First-principles data

[CCSD(T)//ωB97X-D3(BJ)] gaseous HfCpF2, name: (cyclopentadienyl)difluorohafnium (remark: not checked against measurements): vertical ionization energy = 6.85 eV, IP_ad = 6.76 eV, vertical electron affinity = 0.53 eV, adiabatic electron affinity = 0.62 eV, vertical electron detachment energy of the anion = 0.65 eV
[r2SCAN meta-GGA] Al_Si substitutional defect at the coincidence-site interface of tetragonal-phase MoSi2(110) and Ti-terminated TiN(111), substitutional at the most loosely packed Si site, 0.71 nm² per solute, 4:9 supercell matching, rotation 0.1°, in-plane strain in TiN of 0.9% and 0.6% (remark: not checked against measurements; an idealized interface, with no sites tried inside the TiN): segregation energy E_seg (zero: solute substituting in bulk MoSi2, negative: bound) = 0.01 eV
[transition-state theory on optB88-vdW//r2SCAN+rVV10] bare Mo(110), reaction [C2H5O]* + Hf(NMe2)4 → NMe2* + [C2H5O]Hf(NMe2)3 (Hf(NMe2)4 = tetrakis(dimethylamido)hafnium) at a full inhibitor layer of ethanol (bound by EtOH → C2H5O* + ½ H2; 5.9 per nm²), 1.54 nm² cell, gas at 10 Pa (remark: not checked against measurements; an unconfirmed saddle; the separated products may be too high; with estimated vibrations): log10(r_net / s⁻¹) per site at 150 °C, competing reactions neglected = -25.7, log10(r_net / s⁻¹) per site at 250 °C, competing reactions neglected = -22.0, log10(r_net / s⁻¹) per site at 350 °C, competing reactions neglected = -19.4
[LAK + defect scattering theory] CaSi2 [R-3m], interstitial N (remark: not checked against measurements): average residual resistivity per at.% over crystal directions, dilute limit = 42.8 μΩ cm per at.%
[transition-state theory on optB88-vdW//r2SCAN+rVV10] clean (110) facet of W, reaction Mo(C6H6)2 → C12H11Mo* + H* (by C-H scission) at a full inhibitor layer of bis(dimethylamino)dimethylsilane (bound by SiMe2(NMe2)2 → SiC4H12N* + C2H6N*; 1.3 per nm²), less one molecule per cell,, at a gas pressure of 10 Pa, in a 1.48 nm² simulation cell (remark: not checked against measurements; a structure isn't fully relaxed; assumes that the H is carried off; with estimated vibrations): log10(r_net / s⁻¹) per site at 150 °C, competing reactions neglected = 4.2, log10(r_net / s⁻¹) per site at 250 °C, competing reactions neglected = 4.2, log10(r_net / s⁻¹) per site at 350 °C, competing reactions neglected = 4.1
[scalar-relativistic ωB97M-V] free pair of neutral helium and chromium atoms, lowest state found, E(AB) − E(A) − E(B) (remark: not checked against measurements): interaction energy ΔE_int at 0.25 Å = 741.6 eV, interaction energy ΔE_int at 0.3 Å = 492.6 eV, interaction energy ΔE_int at 0.35 Å = 336.6 eV, interaction energy ΔE_int at 0.4 Å = 236.5 eV, interaction energy ΔE_int at 0.45 Å = 170.7 eV, interaction energy ΔE_int at 0.5 Å = 126.6 eV
[detailed balance with unit sticking on r2SCAN+rVV10//rev-vdW-DF2] surface-bound NH3 on (001)-oriented, Mo/N-terminated beta-phase Mo2N (remark: the same calculation in rev-vdW-DF2 missed its lab check on binding energies; the program warned about an electronic state): log10 of the desorption rate constant in s⁻¹ at 200 °C = 1.9, log10 of the desorption rate constant in s⁻¹ at 300 °C = 4.2, log10 of the desorption rate constant in s⁻¹ at 400 °C = 5.7
[transition-state theory on optB88-vdW//r2SCAN+rVV10] OH-terminated a-MoO3 (4.1 OH/nm²) as a model for molybdenum native oxide, reaction [C4H9S]* + MoCl5 → Cl* + [C4H9S]MoCl4 at a full inhibitor layer of butanethiol (bound by BuSH + OH* → C4H9S* + H2O; 4.1 per nm²), at a gas pressure of 10 Pa, in a 1.46 nm² simulation cell (remark: not checked against measurements; a lower path may exist; from a constrained structure, not a true saddle; one patch of a glass that a learned potential made; with estimated vibrations): log10(r_net / s⁻¹) per site at 250 °C, competing reactions neglected = -5.8, log10(r_net / s⁻¹) per site at 400 °C, competing reactions neglected = -4.6, log10(r_net / s⁻¹) per site at 550 °C, competing reactions neglected = -3.8
[r2SCAN+rVV10] Sc-doped layered hexagonal GaN (50% of cation sites, layers held flat), in-plane cell vectors of the wurtzite phase's (0001) plane scaled by +2% biaxial strain, one special quasi-random Ga24Sc24N48 cell: V per cation = 23.70 Å^3, c/a ratio = 1.332, (σxx + σyy)/2 with z along the plane normal, tensile positive = -7.8 GPa
[RPBE//rev-vdW-DF2] AlHBr2 adsorbed on Al-terminated γ-TiAl(110) (remark: the same calculation in rev-vdW-DF2 missed its lab check on binding energies): adsorption free energy in the harmonic approximation at 200 °C and 10 Pa = -0.11 eV, adsorption free energy in the harmonic approximation at 300 °C and 10 Pa = 0.16 eV, adsorption free energy in the harmonic approximation at 400 °C and 10 Pa = 0.42 eV
[rev-vdW-DF2//r2SCAN+rVV10] clean (0001) facet of Ru, reaction [C7H5O]* + Hf(NMe2)4 → NMe2* + [C7H5O]Hf(NMe2)3* (Hf(NMe2)4 = tetrakis(dimethylamido)hafnium) at a full inhibitor layer of benzaldehyde (bound by benzaldehyde → C7H5O* + ½ H2; 2.5 per nm²), simulation cell cross-section 1.57 nm² (remark: not checked against measurements; from a constrained structure, not a true saddle): ETS − E(separated reactants) = 1.68 eV, barrier height measured from the adsorbed state = 2.46 eV
[rev-vdW-DF2//r2SCAN+rVV10] iPrOH adsorbed on β-Si3N4(0001) with 6.0 NH2 and 6.0 NH per nm², molecular adsorbate, areal density 0.67 nm⁻² (remark: not checked against measurements): electronic adsorption energy ΔE_ads, exothermic negative = -0.54 eV
[ωB97M-V/SMD//B3LYP-D4] the first intermediate in the aqueous cleavage of the Si-N bond of Si(NH2)2F-NHSiH3 (a cluster model of silicon nitride) by acetic acid, 3 further explicit waters, etchant at 1 mol/L, associative path; at this point: adduct: Wiberg bond order (WBO) of the silicon–nitrogen bond to the leaving group = 0.80, q_IAO(central Si) = 1.82 e, leaving-nitrogen IAO charge = -1.18 e, Si-O WBO (newly formed bond) = 0.45
[r2SCAN-D4//ωB97X-D3(BJ)] the gas-phase dissociative ionization e⁻ + WOBr3 → WBr3 + O⁺ + 2 e⁻ (remark: not checked against measurements): thermochemical reaction threshold ΔE(0 K) = 20.97 eV
[PBE0-D3(BJ)] gas-phase reaction Hf(NMe2)3(NSi2H6) → Hf(NMe2)3 + NSi2H6, NSi2H6: disilylamido: initial-state Hf-N bond length for the ligand that is lost = 2.088 Å, total WMBO to the leaving ligand = 0.78, relaxed force constant of the bond that breaks = 226 N/m, Bader charge of the leaving ligand in the reactant = -0.69 e, electronic dissociation energy to unrelaxed fragments = 508 kJ/mol
[r2SCAN-D4//ωB97X-D3(BJ)] the gas-phase oxidative addition MoCp2 + CH3OH → MoH(CH3O)Cp2 (remark: the same calculation in ωB97M-V missed its lab check on transition metals' reaction enthalpies): ΔHr(T = 298 K) = -108.3 kJ/mol
[PBE0-D3(BJ) on r2SCAN+rVV10 geometries] a-SiC:H (42 at.% H, Si40C44H60), reaction Si-CH3 + HCl → Si-Cl + CH4 of one molecule with one Si-CH3 bond, at one 1.89 Å bond picked as typical, with the attacked Si bonded to 3 C and 1 Si, and the leaving C to 3 H and 1 Si at angles of 107°, 107° and 119° to the bond (remark: not checked against measurements; the glass is a bond-switching model): E(pre-reaction complex) − E(empty glass) − E(free molecule) = -0.53 eV
[r2SCAN+rVV10] Si(100)(2×1)-H, one H atop each dimer atom, etch step F2(g) → 2 F (together on a further Si), with the surface's Si-Si and Si-H parted (the first reaction of F2 near the Si-Si dimer bond of (*Si)2(*SiH)SiF), 1.18 nm^2 surface supercell (remark: this method missed its lab check on barriers; another bond may react more easily; the saddle may be that of another motion): barrier height measured from the adsorbed state = 0.02 eV, transition-state energy vs. reactants at infinite separation = -0.12 eV, overall activation barrier (maximum energy increase from any state to a subsequent one) = 0.02 eV
[a collision-limit estimate on r2SCAN-D4//PBE0-D3(BJ)] gas-phase reaction AlH2Br → AlH2 + Br (remark: not checked against measurements): common logarithm of an upper bound on the high-pressure-limit rate constant in s⁻¹ at 200 °C = -30.7, common logarithm of an upper bound on the high-pressure-limit rate constant in s⁻¹ at 300 °C = -22.5, common logarithm of an upper bound on the high-pressure-limit rate constant in s⁻¹ at 400 °C = -16.8
[r2SCAN+rVV10] methylated a-SiO2 slab modeling SiOCH, bearing 2.8 Si-CH3 groups and 1.4 OH groups per nm², methoxo(methyl)bis(methylcyclopentadienyl)hafnium adsorbed, simulation cell cross-section 1.45 nm² (remark: one patch of a glass that a learned potential made; the slab may have a lower form): minimum interatomic distance between O of the adsorbed molecule and H of the substrate surface = 1.61 Å, maximum relative elongation of the molecule's Hf–O bonds on adsorption = 4 %, net Bader charge on the adsorbed molecule = 0.05 e
[optB86b-vdW on r2SCAN geometries] N3Ta4 [No. 139], interstitial W (W_{i}) diffusion, ordered alloy (remark: not checked against measurements): in-plane migration barrier, (001) plane = 2.49 eV, migration barrier in all three dimensions = 2.85 eV, transition-state solution energy of W, highest saddle, vs. elemental bulk W = 11.30 eV
[HSE06 ΔSCF on r2SCAN geometries] amorphous InGaZnO4 quenched at 3 K/ps, O atom (neighbours Ga at 1.89 Å (which has 5 O), Zn at 2.05 Å (4 O), Zn at 2.10 Å (5 O), In at 2.19 Å (4 O)), pristine structure from quench run 7 (remark: not checked against measurements; a learned potential made the glass): ΔEB(O 1s) with respect to the pristine-film O average = -0.04 eV
[HISS] nitrogen substituting for oxygen in amorphous indium gallium oxide with In:Ga = 2:1, O site originally coordinated by Ga (1.90 Å) and three In (2.14, 2.20 and 2.43 Å) (remark: a learned potential made the glass; not checked against measurements, and a related check on crystals missed; a single hole may be bound too weakly; one site in one model): U_eff = -0.01 eV
[optB88-vdW//rev-vdW-DF2] the reaction AlH(CH3)2I* → AlH(CH3)2* + I* on Al-terminated Al3Ti(110) (remark: this method puts whole depositions too far uphill; a bond is so stretched that an adsorbate may be little more than its pieces): ΔrE for separately adsorbed species = 0.03 eV